Relaxed structures from a DFT study of an O vacancy holding one H in amorphous In-Si oxide (In:Si = 14:1)

They can include metastable forms and reference structures, such as a clean host or a free molecule. Learned potentials proposed many of the starting structures, and made any amorphous part.

A periodic cell (HIn56O91Si4, charge +1), relaxed in r2SCAN:
152
Lattice="12.5592 0 0 0 12.5592 0 0 0 12.5592" pbc="T T T"
In 2.552 6.688 0.046
O 4.937 1.153 0.085
In 11.359 6.489 0.304
In 9.179 0.11 0.472
In 8.61 4.171 0.519
In 5.365 8.936 0.567
O 7.497 9.199 0.612
O 10.144 8.194 0.721
O 6.129 6.909 0.776
O 3.343 8.409 0.924
O 7.142 0.004 1.227
O 6.701 3.382 1.205
In 1.443 3.928 1.414
O 9.715 5.688 1.381
O 9.492 10.825 1.445
In 8.249 7.312 1.477
O 0.206 11.389 1.505
O 2.511 1.876 1.607
O 12.343 2.317 1.571
In 1.967 9.821 1.587
In 11.294 9.831 1.593
O 3.234 5.475 1.654
In 4.771 12.137 1.66
O 0.25 5.889 1.789
In 5.608 5.298 1.988
O 2.809 11.671 2.177
O 0.308 8.535 2.328
In 0.913 0.605 2.427
O 9.388 0.822 2.539
O 9.044 3.33 2.489
O 5.484 10.126 2.491
In 7.645 10.342 2.458
In 7.377 1.815 2.556
Si 0.026 7.01 2.946
In 10.849 2.391 3.05
O 7.545 5.771 2.982
O 5.22 0.945 3.134
O 8.304 8.484 3.308
O 5.158 6.851 3.446
In 3.522 2.35 3.518
O 1.906 3.886 3.47
O 11.058 7.028 3.473
O 4.891 4.078 3.561
In 9.475 5.112 3.636
In 3.264 5.668 3.828
O 2.708 9.385 3.765
O 10.839 10.365 4.026
O 11.776 0.771 4.084
O 11.278 4.11 4.143
In 4.696 8.801 4.063
O 2.077 0.87 4.247
O 1.072 6.601 4.152
In 9.736 12.213 4.222
In 2.795 11.447 4.29
O 7.713 11.413 4.297
O 0.785 11.093 4.614
O 7.267 1.85 4.669
In 6.972 6.846 4.75
In 9.939 8.333 4.675
In 5.863 0.379 5.131
In 0.585 4.484 5.064
Si 12.031 10.382 5.168
In 6.144 3.631 5.294
O 9.059 6.538 5.311
O 3.497 7.317 5.305
In 1.708 8.298 5.34
O 4.458 11.335 5.433
O 4.462 2.212 5.472
O 8.349 4.085 5.496
O 6.237 8.691 5.457
O 12.254 8.828 5.606
In 0.554 0.665 5.825
O 2.734 4.743 5.824
O 9.52 0.443 6.085
O 0.967 2.704 6.174
In 7.38 10.275 6.155
O 5.957 5.565 6.271
O 9.325 9.46 6.288
In 8.549 2.214 6.545
O 11.74 11.261 6.529
In 9.748 5.152 6.844
O 12.062 5.196 6.816
In 3.031 2.912 6.948
In 3.917 6.064 6.942
O 6.485 12.068 6.983
O 2.272 9.436 7.116
O 10.3 3.147 7.279
O 1.902 12.137 7.254
O 6.596 2.836 7.36
In 4.129 11.747 7.506
O 1.801 7.023 7.749
In 10.541 0.124 7.882
In 12.293 3.242 7.936
O 12.318 1.088 7.95
O 3.834 1.205 7.969
In 0.625 10.503 7.95
O 10.144 6.903 8.098
O 4.194 7.776 8.146
In 12.305 6.759 8.211
O 4.234 4.431 8.296
In 6.471 4.763 8.309
Si 2.669 8.317 8.284
In 9.742 9.048 8.325
O 7.405 9.765 8.274
O 8.823 1.188 8.668
O 8.576 4.711 8.706
O 1.728 2.92 8.797
O 12.056 8.815 8.809
O 9.784 11.073 8.844
In 5.448 1.932 9.005
O 4.449 10.392 8.993
In 7.817 11.793 9.021
In 5.834 8.724 9.09
In 1.592 0.737 9.208
O 6.61 6.63 9.312
O 0.429 5.269 9.635
O 2.224 8.907 9.722
O 0.494 11.439 9.742
O 6.153 0.158 9.786
In 8.949 2.915 9.835
O 11.185 3.388 9.946
In 8.8 6.426 9.972
In 2.763 4.325 10.087
O 6.808 3.152 10.177
O 9.007 8.469 10.229
O 4.131 2.716 10.533
O 3.051 0.04 10.564
Si 11.79 4.781 10.613
O 10.724 5.998 10.808
In 0.349 8.973 10.818
In 3.366 10.555 10.794
O 3.604 6.068 10.912
O 5.304 8.458 11.062
In 5.746 6.369 11.282
O 8.223 11.542 11.314
O 0.807 1.234 11.381
O 7.823 5.582 11.667
In 0.096 11.799 11.82
In 6.272 12.253 11.753
O 9.343 2.583 11.936
In 9.201 9.674 11.884
O 11.398 10.027 11.892
In 2.863 1.642 11.995
In 5.649 3.068 11.952
O 0.61 7.272 11.975
O 1.666 10.254 12.042
O 10.915 0.365 12.067
In 11.627 2.285 12.052
O 2.177 3.716 12.054
O 12.074 4.368 12.167
H 5.123 4.771 12.345
O 4.804 10.913 12.404

A periodic cell (HIn56O91Si4, charge +1), relaxed in HSE06:
152
Lattice="12.5592 0 0 0 12.5592 0 0 0 12.5592" pbc="T T T"
O 4.933 1.124 0.053
In 2.53 6.725 0.084
In 11.382 6.435 0.318
In 8.629 4.147 0.525
In 5.351 8.954 0.557
O 7.502 9.123 0.604
In 9.186 12.529 0.582
O 10.144 8.13 0.673
O 5.984 6.912 0.785
O 3.323 8.446 0.938
O 7.131 0.054 1.239
O 6.729 3.33 1.167
In 8.231 7.183 1.334
In 1.48 3.904 1.396
O 9.783 5.614 1.432
O 0.222 11.366 1.53
O 2.51 1.844 1.595
O 12.357 2.359 1.564
O 3.201 5.462 1.641
In 11.313 9.754 1.579
In 1.961 9.86 1.576
O 9.513 10.728 1.56
In 4.822 12.145 1.683
O 0.284 5.894 1.798
In 5.592 5.259 1.96
O 2.858 11.652 2.188
O 0.348 8.537 2.317
In 0.921 0.616 2.429
O 9.047 3.276 2.481
O 5.506 10.089 2.475
In 7.666 10.162 2.497
O 9.404 0.797 2.57
In 7.386 1.783 2.598
O 7.527 5.698 2.912
In 10.866 2.365 3.042
Si 0.074 7.017 2.951
O 5.169 0.895 3.221
O 8.319 8.309 3.255
O 5.144 6.786 3.441
In 3.52 2.338 3.499
O 1.914 3.872 3.466
O 4.891 4.059 3.52
O 11.119 7.052 3.491
In 9.469 5.067 3.618
In 3.257 5.631 3.826
O 2.72 9.404 3.821
O 11.861 0.757 4.007
In 4.672 8.729 3.985
O 10.925 10.316 4.061
O 11.27 4.071 4.157
O 1.118 6.605 4.151
O 7.89 11.25 4.24
In 9.79 12.139 4.191
O 2.107 0.863 4.255
In 2.84 11.453 4.287
In 9.941 8.306 4.642
O 7.198 1.849 4.691
In 7.002 6.856 4.655
O 0.837 11.135 4.771
In 0.585 4.479 5.05
Si 12.079 10.357 5.228
In 6.165 3.697 5.271
O 9.062 6.503 5.26
O 3.524 7.31 5.297
O 6.244 8.701 5.328
In 5.681 0.565 5.364
In 1.752 8.281 5.409
O 4.435 2.351 5.461
O 8.363 4.073 5.466
O 4.391 11.469 5.601
O 12.335 8.818 5.671
In 0.545 0.677 5.802
O 2.716 4.763 5.844
O 9.731 0.606 5.949
In 7.379 10.256 6.076
O 0.959 2.703 6.174
O 5.979 5.593 6.269
O 9.296 9.38 6.26
In 8.542 2.2 6.493
O 11.693 11.199 6.58
O 12.054 5.173 6.811
In 9.698 5.19 6.853
In 3.94 6.077 6.924
O 6.803 12.135 6.868
In 3.019 2.923 6.982
O 2.316 9.575 7.165
O 6.61 2.87 7.345
O 10.175 3.22 7.439
O 1.762 12.223 7.393
O 1.742 7.172 7.628
In 3.802 11.696 7.61
In 10.486 0.098 7.825
O 4.026 1.189 7.788
O 12.214 1.132 7.923
In 12.256 3.259 7.894
In 0.549 10.496 8.015
O 10.166 6.923 8.06
In 12.293 6.778 8.178
O 4.153 7.785 8.155
O 7.321 9.726 8.207
O 4.213 4.471 8.299
In 6.448 4.767 8.333
Si 2.651 8.385 8.278
In 9.691 9.03 8.292
O 8.8 1.184 8.598
O 8.536 4.819 8.742
O 1.727 2.905 8.797
O 9.678 11.063 8.757
In 7.73 11.796 8.844
O 12.036 8.814 8.857
In 5.501 1.907 8.99
O 4.444 10.423 9.043
In 5.8 8.72 9.103
In 1.352 0.774 9.296
O 6.555 6.603 9.392
O 0.483 5.375 9.629
In 9.038 2.956 9.68
O 2.19 8.939 9.721
O 6.208 0.161 9.82
O 0.303 11.478 9.772
O 11.315 3.421 9.9
O 6.854 3.168 10.149
In 2.792 4.3 10.106
In 8.786 6.437 10.058
O 8.979 8.47 10.194
O 2.965 0.051 10.469
O 4.175 2.689 10.49
Si 11.858 4.82 10.583
O 10.737 5.982 10.801
In 0.33 8.975 10.844
In 3.358 10.593 10.825
O 3.559 6.054 10.966
O 5.266 8.481 11.064
In 5.673 6.396 11.311
O 0.759 1.227 11.409
O 8.27 11.495 11.424
O 9.445 2.785 11.777
In 6.337 12.225 11.768
In 5.689 3.015 11.914
O 7.892 5.808 11.888
In 9.191 9.617 11.879
O 11.374 10.026 11.927
In 0.024 11.808 11.867
In 2.881 1.604 11.96
O 2.223 3.634 12.041
O 0.603 7.309 12.016
O 1.644 10.294 12.026
In 11.605 2.338 12.064
O 12.164 4.405 12.132
O 10.896 0.423 12.228
H 5.182 4.733 12.287
O 4.819 10.935 12.405

A periodic cell (In56O92Si4), relaxed in r2SCAN:
152
Lattice="12.5592 0 0 0 12.5592 0 0 0 12.5592" pbc="T T T"
O 4.861 1.026 0.151
O 6.272 4.37 0.303
In 11.344 6.424 0.308
O 7.623 1.902 0.434
In 9.035 0.176 0.454
In 8.468 4.101 0.462
In 5.319 8.96 0.552
O 7.489 9.171 0.555
O 10.163 8.145 0.703
O 6.019 7.012 0.819
O 3.28 8.461 0.934
In 1.43 3.971 1.335
In 8.229 7.221 1.303
O 9.727 5.556 1.407
O 9.491 10.838 1.375
O 6.957 12.118 1.422
O 12.273 2.427 1.523
O 0.153 11.435 1.514
O 2.439 1.905 1.579
O 3.158 5.5 1.623
In 11.262 9.821 1.593
In 1.917 9.876 1.578
O 0.221 5.914 1.828
In 4.779 12.059 1.776
In 5.465 5.394 1.945
O 2.774 11.691 2.21
O 0.305 8.584 2.336
In 0.871 0.672 2.42
In 7.629 10.274 2.418
O 9.362 0.779 2.543
O 8.801 3.289 2.489
O 5.418 10.029 2.516
In 7.314 1.542 2.608
O 7.451 5.742 2.943
In 10.733 2.412 2.966
Si 0.026 7.061 2.954
O 5.154 0.943 3.231
O 8.272 8.383 3.219
In 3.498 2.382 3.436
O 1.872 3.922 3.435
O 4.897 4.066 3.439
O 5.051 6.839 3.468
O 11.075 7.078 3.512
In 9.384 5.092 3.583
In 3.2 5.679 3.834
O 2.646 9.44 3.85
O 11.814 0.825 3.962
O 10.917 10.331 4.011
O 11.187 4.083 4.14
In 4.628 8.799 4.061
O 1.081 6.646 4.159
O 7.909 11.273 4.242
In 9.795 12.167 4.19
O 2.092 0.917 4.265
In 2.808 11.495 4.319
In 6.963 6.934 4.646
In 9.874 8.36 4.62
O 7.159 1.825 4.718
O 0.786 11.199 4.739
In 0.525 4.517 4.995
In 6.208 3.759 5.159
Si 12.047 10.391 5.208
O 9.017 6.554 5.261
O 3.509 7.38 5.347
O 4.387 2.5 5.402
O 8.401 4.08 5.436
In 1.713 8.299 5.447
O 6.22 8.748 5.406
In 5.563 0.696 5.571
O 4.409 11.45 5.597
O 12.31 8.87 5.701
In 0.49 0.718 5.776
O 2.668 4.831 5.836
O 9.787 0.675 5.928
O 0.93 2.751 6.131
In 7.355 10.351 6.097
O 5.98 5.623 6.231
O 9.302 9.485 6.239
In 8.513 2.198 6.473
O 11.656 11.257 6.551
In 9.725 5.226 6.801
O 12.037 5.214 6.808
In 3.016 2.953 6.932
In 3.959 6.097 6.917
O 6.838 12.22 6.944
O 2.358 9.65 7.225
O 6.599 2.91 7.257
O 1.761 12.27 7.361
O 10.172 3.221 7.492
O 4.208 1.121 7.563
O 1.717 7.254 7.582
In 3.772 11.631 7.628
In 10.465 0.151 7.833
O 12.217 1.16 7.91
In 12.296 3.285 7.857
O 10.187 7.004 8.007
In 0.521 10.547 7.993
In 12.302 6.817 8.214
O 4.15 7.778 8.188
O 7.345 9.778 8.233
O 4.23 4.463 8.273
In 6.487 4.801 8.309
Si 2.662 8.409 8.299
In 9.7 9.113 8.266
O 8.771 1.212 8.598
O 8.591 4.92 8.648
O 1.83 2.874 8.747
O 9.718 11.119 8.812
In 5.54 1.929 8.907
O 12.051 8.866 8.853
In 7.737 11.827 8.982
In 5.844 8.698 9.13
O 4.487 10.417 9.087
In 1.335 0.799 9.297
O 6.62 6.635 9.345
In 9.114 3.054 9.563
O 0.764 5.477 9.642
O 2.206 8.895 9.771
O 0.304 11.509 9.77
O 6.202 0.272 9.931
O 11.606 3.511 9.856
O 6.913 3.267 10
In 8.938 6.517 9.97
In 2.922 4.287 10.093
O 9.051 8.555 10.18
O 3.005 0.08 10.378
O 4.292 2.654 10.508
Si 12.098 4.917 10.558
O 10.966 6.1 10.643
In 3.298 10.604 10.816
In 0.308 8.99 10.862
O 3.844 5.901 11.103
O 5.314 8.421 11.076
O 8.202 11.536 11.322
O 0.776 1.242 11.422
In 5.935 6.338 11.375
O 9.658 3.216 11.567
In 5.952 2.65 11.83
O 8.081 6.055 11.828
In 6.258 12.107 11.841
In 9.182 9.689 11.892
O 11.357 10.053 11.908
In 12.491 11.863 11.869
In 2.91 1.606 11.957
In 11.624 2.438 11.987
O 2.235 3.627 11.984
O 0.639 7.323 12.036
O 1.59 10.346 12.033
O 10.795 0.542 12.079
O 12.293 4.519 12.136
O 4.683 10.885 12.416
In 2.601 6.748 12.556

A periodic cell (HIn56O91Si4, charge +1), relaxed in r2SCAN:
152
Lattice="12.5592 0 0 0 12.5592 0 0 0 12.5592" pbc="T T T"
In 2.562 6.713 0.047
O 4.872 1.07 0.174
H 5.568 4.364 0.244
In 11.383 6.485 0.329
O 7.511 2.241 0.542
In 8.701 4.078 0.452
In 8.995 0.176 0.554
In 5.3 8.917 0.585
O 7.457 9.115 0.597
O 10.123 8.161 0.739
O 5.983 6.886 0.827
O 3.276 8.402 1
In 1.427 3.917 1.378
O 9.756 5.625 1.383
In 8.212 7.217 1.388
O 9.443 10.837 1.436
O 6.939 12.236 1.441
O 0.119 11.403 1.547
O 2.46 1.895 1.605
O 12.314 2.399 1.567
In 1.908 9.848 1.629
In 11.225 9.826 1.64
O 3.196 5.453 1.68
In 4.778 12.052 1.776
O 0.257 5.927 1.865
In 5.462 5.286 2.017
O 2.734 11.691 2.152
In 0.888 0.613 2.447
O 0.269 8.582 2.381
In 7.599 10.279 2.446
O 8.974 3.378 2.516
O 5.43 9.97 2.528
O 9.295 0.857 2.584
In 7.328 1.896 2.656
O 7.486 5.743 2.943
In 10.802 2.388 3.039
O 5.557 3.427 3.018
Si 0 7.063 2.991
O 8.268 8.374 3.272
In 3.525 2.322 3.442
O 1.938 3.927 3.475
O 11.037 7.049 3.526
O 4.742 0.526 3.569
In 9.484 5.151 3.605
O 5.01 6.605 3.589
In 3.017 5.803 3.844
O 2.717 9.469 3.822
O 11.799 0.755 3.985
O 10.909 10.345 4.015
In 4.653 8.729 4.077
O 11.252 4.09 4.166
O 1.042 6.697 4.217
In 9.739 12.173 4.189
O 2.034 0.922 4.299
O 7.908 11.204 4.28
In 2.957 11.575 4.277
O 7.117 1.725 4.742
In 7.003 6.87 4.709
In 9.88 8.372 4.672
O 0.874 11.12 4.739
In 0.539 4.49 5.073
In 6.253 3.707 5.166
Si 12.071 10.411 5.18
O 9.048 6.525 5.302
O 4.382 2.654 5.361
O 8.412 4.025 5.438
O 3.469 7.427 5.364
O 6.227 8.67 5.426
In 1.717 8.441 5.452
In 5.518 0.629 5.631
O 12.276 8.883 5.705
O 4.401 11.319 5.734
In 0.493 0.668 5.806
O 9.787 0.666 5.938
O 2.618 4.868 5.853
In 7.34 10.308 6.123
O 0.918 2.712 6.178
O 5.973 5.574 6.237
O 9.294 9.454 6.302
In 8.48 2.138 6.507
O 11.69 11.307 6.516
In 3.005 2.969 6.936
In 9.706 5.179 6.851
O 12.009 5.171 6.86
In 3.945 6.107 6.91
O 6.887 12.198 6.955
O 6.585 2.87 7.294
O 2.302 9.631 7.289
O 1.729 12.261 7.422
O 4.222 1.115 7.493
O 10.139 3.179 7.538
O 1.699 7.221 7.614
In 3.718 11.609 7.69
In 10.437 0.105 7.838
In 12.269 3.24 7.899
O 12.182 1.125 7.994
In 0.462 10.532 8.014
O 10.156 6.947 8.082
In 12.286 6.792 8.233
O 4.126 7.77 8.201
O 4.196 4.474 8.279
In 6.442 4.764 8.33
Si 2.623 8.373 8.342
In 9.658 9.05 8.335
O 7.335 9.743 8.26
O 8.748 1.162 8.622
O 8.539 4.871 8.681
O 1.818 2.855 8.765
In 5.505 1.893 8.942
O 12.011 8.84 8.873
O 9.716 11.07 8.851
In 7.727 11.795 8.987
In 5.803 8.706 9.132
O 4.457 10.401 9.139
In 1.308 0.765 9.335
O 6.587 6.628 9.349
In 9.082 3.001 9.573
O 0.71 5.489 9.713
O 2.2 8.846 9.826
O 0.335 11.426 9.837
O 6.151 0.198 9.899
O 11.604 3.487 9.893
In 8.866 6.442 10.034
O 6.867 3.231 10.052
In 2.849 4.276 10.095
O 8.972 8.48 10.261
O 3.014 0.073 10.388
O 4.249 2.656 10.511
Si 12.049 4.891 10.614
O 10.877 6.039 10.735
In 0.299 9.011 10.87
In 3.274 10.591 10.861
O 3.77 5.894 11.11
O 5.287 8.432 11.1
In 5.818 6.389 11.325
O 8.185 11.564 11.392
O 0.776 1.191 11.454
O 9.686 3.045 11.556
O 7.878 5.732 11.831
In 6.221 12.15 11.838
In 5.853 2.826 11.897
In 9.153 9.692 11.928
O 11.323 10.031 11.938
In 12.468 11.827 11.929
In 2.903 1.591 11.976
In 11.662 2.386 12.02
O 2.213 3.615 12.012
O 0.626 7.341 12.063
O 1.586 10.317 12.087
O 10.791 0.512 12.224
O 12.258 4.494 12.192
O 4.696 10.872 12.447

A periodic cell (HIn56O91Si4, charge +1), relaxed in HSE06:
152
Lattice="12.5592 0 0 0 12.5592 0 0 0 12.5592" pbc="T T T"
In 2.56 6.721 0.049
O 4.886 1.054 0.148
H 5.472 4.392 0.225
In 11.381 6.476 0.324
In 8.708 4.094 0.431
In 9.028 0.101 0.608
O 7.448 2.362 0.61
In 5.318 8.917 0.571
O 7.48 9.102 0.606
O 10.139 8.16 0.729
O 5.997 6.884 0.828
O 3.285 8.417 0.964
In 1.453 3.904 1.383
O 9.731 5.644 1.368
In 8.221 7.228 1.413
O 6.959 12.212 1.408
O 9.471 10.807 1.508
O 0.144 11.402 1.541
O 2.472 1.885 1.608
O 12.333 2.401 1.577
In 11.254 9.816 1.622
In 1.927 9.854 1.606
O 3.176 5.473 1.68
In 4.804 12.061 1.76
O 0.24 5.93 1.855
In 5.462 5.298 2.021
O 2.768 11.675 2.135
In 0.889 0.614 2.44
O 0.287 8.585 2.361
O 9.039 3.396 2.517
O 5.442 9.954 2.512
In 7.602 10.261 2.456
O 9.29 0.873 2.6
In 7.379 1.989 2.686
In 10.833 2.393 3.05
O 7.491 5.748 2.956
Si 0.007 7.07 2.979
O 5.544 3.466 3.055
O 8.283 8.368 3.275
In 3.529 2.311 3.451
O 1.953 3.924 3.475
O 11.047 7.071 3.519
O 4.738 0.519 3.558
In 9.497 5.158 3.606
O 4.996 6.601 3.587
In 3.012 5.8 3.844
O 2.732 9.473 3.821
O 11.807 0.764 3.993
In 4.654 8.707 4.05
O 10.917 10.357 4.046
O 11.27 4.102 4.164
O 1.052 6.702 4.197
In 9.738 12.169 4.186
O 2.03 0.913 4.274
O 7.931 11.173 4.282
In 2.96 11.575 4.251
O 7.101 1.74 4.743
In 7.009 6.851 4.718
In 9.885 8.373 4.665
O 0.884 11.135 4.769
In 0.551 4.481 5.079
In 6.227 3.703 5.198
Si 12.082 10.417 5.199
O 9.061 6.517 5.293
O 4.37 2.627 5.376
O 8.392 4.034 5.446
O 3.462 7.426 5.36
In 1.729 8.453 5.438
O 6.23 8.66 5.385
In 5.512 0.626 5.623
O 12.3 8.886 5.695
O 4.364 11.359 5.734
In 0.519 0.67 5.805
O 2.628 4.867 5.848
O 9.757 0.661 5.931
In 7.347 10.275 6.111
O 0.935 2.711 6.186
O 5.958 5.57 6.237
O 9.278 9.402 6.311
In 8.488 2.162 6.5
O 11.697 11.292 6.541
In 9.703 5.185 6.858
O 12.018 5.162 6.857
In 3.933 6.116 6.91
O 6.866 12.159 6.921
In 3.013 2.978 6.957
O 6.585 2.873 7.309
O 2.278 9.633 7.281
O 1.726 12.273 7.446
O 4.236 1.12 7.522
O 10.131 3.196 7.528
O 1.697 7.223 7.625
In 3.708 11.625 7.685
In 10.435 0.115 7.818
In 12.259 3.244 7.895
O 12.173 1.135 7.97
In 0.466 10.537 8.034
O 10.172 6.937 8.085
In 12.291 6.789 8.224
O 4.112 7.784 8.19
O 4.184 4.486 8.278
In 6.432 4.758 8.338
Si 2.611 8.386 8.336
In 9.669 9.042 8.336
O 7.303 9.733 8.253
O 8.751 1.171 8.6
O 8.527 4.869 8.684
O 1.814 2.865 8.774
O 9.682 11.075 8.793
O 12.018 8.84 8.884
In 7.712 11.793 8.919
In 5.517 1.878 8.965
In 5.779 8.707 9.13
O 4.427 10.41 9.133
In 1.288 0.781 9.34
O 6.56 6.614 9.346
In 9.065 2.998 9.573
O 0.652 5.494 9.707
O 2.191 8.871 9.815
O 0.297 11.465 9.828
O 6.192 0.183 9.902
O 11.573 3.48 9.88
In 8.844 6.435 10.034
O 6.857 3.214 10.064
In 2.861 4.261 10.111
O 8.988 8.468 10.248
O 2.981 0.086 10.407
O 4.253 2.652 10.513
Si 12.009 4.879 10.608
O 10.828 6.008 10.77
In 0.304 9.003 10.876
In 3.274 10.62 10.862
O 3.756 5.894 11.116
O 5.327 8.421 11.098
In 5.809 6.382 11.327
O 8.228 11.544 11.44
O 0.758 1.198 11.454
O 9.671 3.015 11.557
O 7.85 5.701 11.797
In 6.262 12.133 11.835
In 5.832 2.844 11.914
In 9.163 9.662 11.924
O 11.329 10.035 11.938
In 12.467 11.831 11.921
In 2.904 1.586 11.98
In 11.651 2.38 12.034
O 2.224 3.601 12.021
O 0.626 7.335 12.057
O 1.583 10.322 12.068
O 12.246 4.473 12.178
O 10.806 0.51 12.295
O 4.722 10.869 12.424

A periodic cell (HIn56O91Si4, charge -1), relaxed in r2SCAN:
152
Lattice="12.5592 0 0 0 12.5592 0 0 0 12.5592" pbc="T T T"
In 2.507 6.775 0.004
O 4.902 1.111 0.177
In 11.333 6.465 0.353
In 9.003 0.268 0.51
In 8.617 4.062 0.495
In 5.318 8.912 0.469
O 7.468 9.172 0.461
O 7.658 2.061 0.603
O 10.145 8.186 0.671
O 6.03 6.858 0.753
O 3.293 8.432 0.983
In 8.205 7.257 1.124
In 1.444 3.922 1.332
O 9.451 10.855 1.32
O 9.615 5.664 1.491
O 0.131 11.428 1.525
O 6.94 12.21 1.466
O 2.479 1.89 1.573
O 12.331 2.403 1.552
O 3.115 5.44 1.576
In 11.238 9.847 1.581
In 1.923 9.881 1.623
In 4.807 12.045 1.725
In 5.441 5.151 1.821
O 0.205 5.968 1.877
O 2.767 11.707 2.15
In 7.612 10.268 2.348
In 0.936 0.619 2.446
O 0.282 8.632 2.372
O 5.45 9.939 2.423
O 9.369 0.814 2.6
O 8.987 3.346 2.556
In 7.348 1.771 2.661
O 5.452 3.291 2.885
In 10.825 2.391 3.039
Si 12.552 7.117 2.992
O 8.181 8.231 3.13
In 3.567 2.313 3.415
O 1.921 3.911 3.432
O 7.246 5.312 3.399
O 4.946 6.557 3.39
O 11.037 7.122 3.528
O 4.772 0.47 3.58
In 9.416 5.118 3.676
In 3.002 5.778 3.757
O 2.763 9.513 3.806
In 4.652 8.636 3.878
O 11.865 0.78 3.984
O 10.937 10.347 3.98
O 11.255 4.112 4.153
O 1.058 6.736 4.188
O 8.004 11.114 4.202
In 9.787 12.178 4.221
O 2.097 0.934 4.3
In 3.056 11.594 4.304
In 9.793 8.393 4.583
O 7.131 1.822 4.74
In 6.971 6.9 4.726
O 0.915 11.142 4.69
In 6.355 3.857 4.918
In 0.539 4.488 5.056
Si 12.118 10.417 5.133
O 4.457 2.741 5.342
O 9.037 6.546 5.318
O 3.507 7.419 5.271
O 6.194 8.732 5.302
In 1.772 8.46 5.431
O 8.481 4.008 5.587
In 5.511 0.774 5.673
O 12.333 8.908 5.688
In 0.552 0.685 5.796
O 2.584 4.881 5.778
O 4.441 11.45 5.846
O 9.82 0.749 5.918
In 7.287 10.376 6.056
O 0.937 2.727 6.183
O 5.928 5.597 6.21
O 9.254 9.462 6.235
O 11.719 11.326 6.462
In 8.43 2.129 6.599
O 7.017 12.331 6.843
In 3.052 3.017 6.929
In 9.692 5.153 6.939
O 12.017 5.171 6.864
In 3.867 6.132 6.858
O 2.298 9.634 7.242
O 1.773 12.287 7.411
O 4.27 1.247 7.549
O 6.621 2.926 7.493
O 1.75 7.232 7.581
O 10.165 3.184 7.679
In 10.469 0.119 7.797
In 3.797 11.778 7.822
In 12.291 3.248 7.929
O 12.21 1.125 7.984
In 0.501 10.546 7.967
O 10.157 6.93 8.086
O 4.095 4.526 8.216
In 12.326 6.807 8.198
O 4.149 7.763 8.162
O 7.31 9.845 8.166
In 6.393 4.923 8.268
Si 2.667 8.417 8.324
In 9.67 9.066 8.254
O 8.796 1.132 8.623
O 1.832 2.86 8.762
O 8.47 4.806 8.812
O 12.01 8.852 8.804
O 9.75 11.074 8.797
In 7.753 11.827 8.946
In 5.595 1.906 9.085
In 5.825 8.755 9.062
O 4.28 10.254 9.056
O 6.795 6.874 9.153
In 1.316 0.787 9.323
In 9.026 2.941 9.691
O 0.72 5.547 9.706
O 5.928 12.473 9.675
O 2.163 8.818 9.807
O 0.373 11.414 9.809
O 11.749 3.468 9.972
In 8.901 6.507 9.985
In 2.882 4.304 10.078
H 5.886 4.732 10.167
O 9.056 8.566 10.204
O 3.064 0.079 10.299
O 7.082 2.498 10.479
O 4.314 2.734 10.571
Si 12.093 4.926 10.635
O 10.895 6.045 10.734
In 0.277 9.029 10.824
In 3.274 10.598 10.85
O 5.291 8.376 11.02
O 3.681 5.97 11.083
In 5.834 6.327 11.159
O 8.168 11.684 11.316
O 0.831 1.172 11.449
O 9.78 3.192 11.623
In 6.217 12.34 11.721
O 7.999 5.889 11.828
In 9.171 9.812 11.836
In 2.959 1.621 11.939
O 2.157 3.583 11.944
O 11.335 10.081 11.892
In 12.491 11.853 11.908
In 11.719 2.418 12.01
O 10.808 0.547 12.144
In 5.864 3.078 12.124
O 0.566 7.409 12.085
O 1.597 10.332 12.072
O 12.299 4.572 12.232
O 4.76 10.909 12.354
